First-principles data

HSE06+D3 gives triclinic SbPSe₄ in #2 a volume of 29.2 Å³/atom.
PBEsol+SOC predicts that tetragonal cerium silicide CeSi₂ in #141 has a density of states within about 0.2 eV of the Fermi level of 1.698 states/eV per atom.
DFT (r2SCAN) gives hexagonal calcium aluminum germanide CaAlGe in #187 a volume of 22.9 Å³/atom.
HSE06+BSE predicts that monoclinic PbGeGa₂F₁₀ in #5 has a refractive index at 589 nm with excitons of 1.798.
r2SCAN+D3(BJ) gives tetragonal potassium manganese arsenide KMnAs in #129 (on the lattice of BaMnAs) a net magnetic moment of 1.13 μB/atom.
SCAN gives Hf2PtSe6 in R-3 a calculated smallest direct gap of 1.340 eV.
HSE12 predicts that trigonal niobium tungsten molybdenum sulfide NbW₂MoS₈ in #156 (+1.2% uniaxial strain along [1-100]) has a density of states within about 0.4 eV of the Fermi level of 0.158 states/eV per atom.
hybrid DFT (HSE06) gives trigonal Sr₂AgHgBi₂ intermetallic in #156 (-0.75% biaxial strain in the (0001) plane) a calculated band gap of 0.00 eV.
mTASK gives orthorhombic lead cadmium sulfide PbCd₄S₅ in #44 a calculated band gap of 2.97 eV.
MACE-MPA-0 (machine-learned potential) predicts that tetragonal ordered TiIn₀.₈Al₀.₂ in #123 has an elastic constant C44 of 85.92 GPa, a Poisson's ratio (Hill average) of 0.266, a longitudinal speed of sound in a polycrystal of 5.172 km/s, a transverse speed of sound in a polycrystal of 2.921 km/s and an elastic Debye temperature of 366.0 K.
DFT (r2SCAN) predicts that ZnNbVO6 in Cm (remark: doubtful) has a mean electron effective mass of 2.44 m_e.
DFT (PBEsol) gives CdMoF6 in R-3 (on the lattice of ZnMoF6) a net magnetic moment of 0.25 μB/atom.